Computed values

Task: estimate the PBE0-D3(BJ)//ωB97X-D3(BJ) result for the gas-phase dissociative electron attachment e⁻ + CrO2H(OiPr) → CrO2(OiPr) + H⁻ (remark: not checked against measurements; the double hybrid and the other functionals disagree).
Answer: thermochemical threshold energy at 0 K 1.53 eV

Task: estimate the HSE06 result for Ga on N's site in wurtzite GaN (P63mc) (charge +2, spin 1, about C3v symmetry, nucleus: N with 4 Ga at 1.92 to 1.95 Å, 6.41 Å from the atom with the most spin, mean of 6 alike).
Answer: principal ¹⁴N hyperfine value (smallest in size) 0.61 MHz, principal ¹⁴N hyperfine value (middle in size) 0.61 MHz, principal ¹⁴N hyperfine value (largest in size) 1.30 MHz and core-polarization part of the isotropic ¹⁴N hyperfine coupling -0.21 MHz

Task: estimate the binary-encounter-Bethe (BEB) theory on Hartree-Fock orbitals with an ωB97M-V threshold result for gaseous MoH2F3 (name: trifluorodihydridomolybdenum) (remark: not checked against measurements; Hartree-Fock's electronic state may differ from DFT's).
Answer: total electron-impact ionization cross section at 70 eV 7.06 Å², total electron-impact ionization cross section at 100 eV 7.49 Å², total electron-impact ionization cross section at 200 eV 6.77 Å², total electron-impact ionization cross section at 500 eV 4.42 Å² and total electron-impact ionization cross section at 1000 eV 2.80 Å²

Q: What does ωB97M-V/SMD//B3LYP-D4 give for Ge-H bond oxidation by aqueous HO₂⁻ (SiGe cluster model GeH₂(SiH₃)-H) (single-step oxidation in 1 M etchant, 3 extra water molecules treated explicitly) (remark: this method missed its lab check; probably too high, as this functional overestimates saddles with a long O-O bond)?
A: The Gibbs energy of the transition state relative to the separated reactants (Ge-O forms, H-O forms, Ge-H breaks and O-O breaks, 25 °C) is 137.7 kJ/mol.

Q: What does r2SCAN give for V_O + 2 H near the a-Al₂O₃/a-InGaZnO₄ interface (6.6 Å into the a-InGaZnO₄ from interface 2) (remark: one site in one model; the passivant doesn't stay bonded at the defect; this method missed its lab check)?
A: The O-H bond length (charge state +4) is 0.985 Å, the harmonic O-H stretch wavenumber (charge state +4) is 3302 cm-1, the anharmonic O-H stretch wavenumber (charge state +4) is 2991 cm-1, the harmonic O-D stretch wavenumber (charge state +4) is 2404 cm-1 and the anharmonic O-D stretch wavenumber (charge state +4) is 2241 cm-1.

Q: What does RPBE give for an isolated Co adatom on Cu(100) whose top layer contains Mn at a fraction of 1/4 (remark: the same calculation in r2SCAN+rVV10 missed its lab check on metal adatoms; the added element's arrangement is assumed)?
A: The adsorption energy from the free atom (negative if bound) is -2.839 eV.

Task: estimate the HSE06-D3(BJ)//r²SCAN+rVV10 result for the reaction O-H* + Hf(NEtMe)4 → O-Hf(NEtMe)3* + HNEtMe (Hf(NEtMe)4 = tetrakis(ethylmethylamido)hafnium) at a full inhibitor layer of (dimethylamino)trimethylsilane (bound by SiMe3(NMe2) + H* → SiC3H9* + C2H7N; 2.8 per nm²), less one molecule per cell, on non-crystalline SiO₂ with 4.1 surface OH groups per square nanometer (supercell area of 1.45 nm²) (remark: not checked against measurements; from a constrained structure, not a true saddle; one patch of a glass that a learned potential made; the slab has a lower form).
Answer: transition-state energy (relative to the separated reactants) -0.50 eV and activation barrier (from the adsorbed state) 0.42 eV

Task: estimate the r²SCAN molecular dynamics result for the recoil ejection of SiH from the surface of Si(100)-(2×1) surface with all dimers doubly occupied by H (one per dimer atom) (kick 25° from the outward normal at a random open azimuth to the group SiH as a whole, which has 3 Si-Si bonds to the surface and whose Si lies 1.39 Å below the highest atom, 1.18 nm² cell at 0 K, one trajectory after a recoil of 9.44 eV).
Answer: gain in potential energy (at 8.13 fs) 1.33 eV, gain in potential energy (at 15.65 fs) 3.35 eV, gain in potential energy (at 26.82 fs) 5.48 eV, gain in potential energy (at 39.85 fs) 6.11 eV, gain in potential energy (at 60.15 fs) 7.02 eV and gain in potential energy (at 88.4 fs) 7.93 eV

Task: estimate the r²SCAN-D4//PBE0-D3(BJ) result for the gas-phase reaction TaF4(OiPr) → TaHF4 + Me2CO (remark: not checked against measurements).
Answer: reaction enthalpy at 298 K 218.7 kJ/mol

Task: estimate the r2SCAN result for an In atom (bonded to 7 O; to 5 O without the defect; 3.30 Å from the defect) at interstitial H (charge -1; as a hydroxyl; nearest metals Ga at 2.5 Å, In at 2.7 Å, In at 3.0 Å, In at 3.0 Å and In at 3.3 Å) in amorphous indium gallium zinc oxide with an atomic ratio of In:Ga:Zn = 3:1:1 (remark: not checked against measurements; a learned potential made the glass; it may ionize in a larger cell; metals trap two of the electrons, and in HSE06 such forms are almost never as stable as charge +1; includes a lasting rearrangement of the glass; without the cell's charged background, about 0.2 eV higher per unit of positive charge; with the core hole its sign may differ).
Answer: initial-state In 1s binding-energy shift (relative to its element's mean in the defect-free film) 0.28 eV and initial-state In 1s binding-energy shift (relative to the same atom without the defect) -0.07 eV

Task: estimate the transition-state theory on r²SCAN+rVV10 result for the reaction C5H7O2* + H* → Hacac at a full inhibitor layer of acetylacetone (enol) (bound by Hacac + OH* → C5H7O2* + H2O; 3.3 per nm²) on non-crystalline HfO₂ with 6.7 surface OH groups per square nanometer (supercell area of 1.19 nm²) (remark: this method missed its lab check on layers' densities and losses; one patch of a glass that a learned potential made; the loss may only thin the layer).
Answer: log10 of the net rate per site in s⁻¹, ignoring competing reactions (150 °C) -12.2, log10 of the net rate per site in s⁻¹, ignoring competing reactions (250 °C) -6.1, log10 of the net rate per site in s⁻¹, ignoring competing reactions (350 °C) -2.0 and log10 of the net rate per site in s⁻¹, ignoring competing reactions (450 °C) 0.9

Task: estimate the rev-vdW-DF2 result for a layer of atomic O on the Al-terminated θ-CuAl2(001) surface (5.5 O atoms/nm²) (remark: this method missed its lab check on pure metals).
Answer: mean adsorption energy per O atom (O taken from gaseous H2O minus H2, negative if exothermic) -2.33 eV

Task: estimate the r²SCAN+rVV10 result for Y-substituted wurtzite AlN (33.3% cation-site substitution) (stress-free, Al₃₂Y₁₆N₄₈ SQS supercell, one configuration) (remark: the same calculation in HSE06 missed its lab check).
Answer: computed band gap (counting any defect levels) 3.2 eV

Task: estimate the harmonic transition-state theory on r²SCAN+rVV10//rev-vdW-DF2 result for the elementary step MoOCl₄* → MoOCl₃* + Cl* on the Si termination of tetragonal MoSi₂(112) at 19.4 nm⁻² Mo precoverage (A = 1.24 nm²) (remark: the same calculation in rev-vdW-DF2 missed its lab check on clean surfaces' barriers; the surface itself rearranges; the layer rearranges into a lower form than its reference; an adsorbed state may be short-lived; it may split as it lands; the saddle has no imaginary mode on a rigid slab; an earlier saddle may be higher; may be too fast, as any rise to the separated fragments isn't counted).
Answer: log10 of the forward rate constant in s⁻¹ (200 °C) 12.2, log10 of the forward rate constant in s⁻¹ (300 °C) 12.3 and log10 of the forward rate constant in s⁻¹ (400 °C) 12.3

Q: What does transition-state theory on r²SCAN+rVV10 give for the reaction P=O + H2O → P(OH)-OH of one molecule with one P=O bond in amorphous Si₂₈B₆P₄O₇₅ (BPSG, 3 B : 2 P : 14 Si) (at one 1.46 Å bond picked for a low product, with the attacked P bonded to 4 O, and the double bond's O to 1 P) (remark: not checked against measurements; the glass is a bond-switching model; other bonds change too; may be several orders of magnitude too high; includes the molecule's move from another atom, where it may react more easily; no tunnelling or back reaction)?
A: The log10 of the rate constant in s⁻¹ (once the molecule is beside the bond, 25 °C) is -26.4.

Q: What does PBE0-D3(BJ)/SMD//B3LYP-D4 give for the breaking of the Si–C bond in Si(OH)₃-CH₂CH₂SiH₃ (model cluster for SiC or SiCO) by aqueous HF (3 extra explicit H2O, [etchant] = 1 M, associative pathway) (remark: this method missed its lab check)?
A: The Gibbs energy barrier at 25 °C (largest rise from the reactants or any minimum reached first) is 162.9 kJ/mol and the log10 of the Eyring rate per bond in s⁻¹ (25 °C, 1 mol/L of etchant) is -15.8.